Calculated properties

With DFT (r2SCAN), we obtain for Hf₂NbN₃ in P3̄m1 a mean atomic volume of 11.3 A^3/atom.

Calculations on KPdSn in P4/nmm with DFT (r2SCAN) yield a magnetic moment per atom of 0.00 μB/atom.

With DFT (r2SCAN), we obtain for nickel disilicide in Fm3̄m a computed energy band gap of 0.00 eV.

With r2SCAN+rVV10, we obtain for CaIn2Te3 in Immm a mean atomic volume of 30.9 A^3/atom.

With r2SCAN+D4, we obtain for HgBr2 in R-3m a ρ of 6.63 g cm⁻³ and an energy relative to the most stable decomposition products of 28 meV per atom. In the lab, HgBr2 (Cmc21) shows a density of 6.05 g/cm³ (298 K).

With r2SCAN+rVV10, from the optical spectrum, we obtain for MgInN in P-3m1 a plasma frequency of the conduction electrons of 5.23 eV.

With linear response in r2SCAN, we obtain for Li₃MgB₄ in P6̄m2 a total EPC strength of 0.54.

Calculations on RuPdBe₂ in Fm3̄m with linear response in PBEsol yield a total EPC strength of 0.36.

With Boltzmann equation in r2SCAN, we obtain for SrSi(PO₄)₂ in P3̄ (temperature: 300) a mean κ_lat at T = 300 K obtained by solving the phonon Boltzmann equation with r2SCAN force constants of 4.63 W/m·K.

With DFT (r2SCAN), we obtain for KNi₂S₃ in Cmcm a ρ of 3.31 g cm⁻³, an energy relative to the most stable decomposition products of 145 meV per atom, a cohesive energy (E_coh) of 3.78 eV per atom and a DOS at EF of 0.51 per eV per atom.

With hybrid DFT (HSE06), we obtain for Ge6Si in R-3 a computed energy band gap of 0.99 eV.

With HSE06, on the structure from r2SCAN, we obtain for monazite lanthanum phosphate an ε∞ (HSE06) of 3.18.

Calculations on InSnCl3 in Cmc21 with r2SCAN+rVV10 with independent particles and HSE06's gap, where absorption reaches 1 per μm yield an absorption onset (α = 1 μm⁻¹) of 2.60 eV.

With DFT (LDA), we obtain for LuRu in Pm3̄m a magnetic moment per atom of 0.00 μB/atom.

With HSE06 with spin-orbit coupling, we obtain for TlGeI2Cl in Pc a HSE06 band gap including spin-orbit coupling of 1.41 eV, a HSE06 spin-splitting energy ΔE at the VBM of 2 meV, a HSE06 valence-band-edge Rashba constant of 0.21 eV Å, a fraction of the valence-band-edge spin texture along a single axis (HSE06) of 61 %, an overall uniaxial spin fraction at the valence band maximum in HSE06 of 61 % and a spin splitting at the bottom of the conduction band with the HSE06 hybrid functional of 88 meV.

With hybrid DFT (HSE06), we obtain for hafnium silicate in I4₁/amd a computed direct gap Eg^dir of 7.61 eV, a bandgap calculated with spin–orbit coupling (SOC) of 7.24 eV, a ρ of 6.94 g cm⁻³ and an energy relative to the most stable decomposition products of -22 meV per atom. Measurements on it find a density of 7 g/cm³ (hafnon, zircon type). Measurements on HfSiO4 (amorphous) find a band gap of 6.0 eV.

Calculations on KNaBe2F6 in P1 with r2SCAN, of the electrons alone, at long wavelengths yield an optical anisotropy Δn of 0.007 and an index of refraction (n) of 1.327.

Calculations on Cs2KLuF6 in Fm-3m with DFT (r2SCAN) yield a computed direct gap Eg^dir of 6.33 eV.

With r2SCAN+rVV10, we obtain for LiClF₂ in R3̄m a computed direct gap Eg^dir of 1.92 eV.

Calculations on CdVO3Cl in Pnma with hybrid DFT (HSE06) yield a computed direct gap Eg^dir of 4.20 eV.

Calculations on SnP₂S₆ in C2 with r2SCAN+rVV10 yield a magnetic moment per atom of 0.00 μB/atom.

Calculations on sodium tetrafluoroantimonate in P2/c with DFT (r2SCAN) yield an electronic contribution to the dielectric constant from r2SCAN of 2.12.

With r2SCAN+rVV10, we obtain for LiRaP in P4/nmm a magnetic moment per atom of 0.00 μB/atom.

Calculations on HfTaAlC in P6̄m2 with DFT (r2SCAN) yield a mean atomic volume of 15.2 A^3/atom.

With DFT (r2SCAN), we obtain for SrPdBi in P6₃/mmc a ρ of 7.72 g cm⁻³, an energy relative to the most stable decomposition products of 24 meV per atom, a cohesive energy (E_coh) of 3.53 eV per atom and a DOS at EF of 0.89 per eV per atom.

Calculations on AsTeCl in P2₁/c with r2SCAN+D4 yield a magnetic moment per atom of 0.00 μB/atom.

With DFT (r2SCAN), we obtain for LiNi₆Si₄ in P6̄m2 a mean atomic volume of 11.9 A^3/atom.

With r2SCAN+rVV10, we obtain for Na₆H₂TeS in P4/mmm an E_form of -0.81 eV per atom.

Calculations on α-barium dichromate with DFT (r2SCAN) yield a high-frequency dielectric constant ε∞ of 3.32, a lowest optical phonon frequency ω_opt(Γ) of 21 cm^-1 and a highest phonon frequency at Γ with the non-analytical term correction of 1061 cm^-1.

Calculations on RbRh2P2 in I4/mmm with DFT (PBEsol) yield an electrical resistivity at 300 K of 19.7 micro-ohm cm.

With DFT (r2SCAN), we obtain for Na2MgSi5O12 in P2/c an E_form of -2.89 eV per atom.

Calculations on YbNiSiF in P4/nmm with DFT (r2SCAN) yield a mean atomic volume of 14.9 A^3/atom.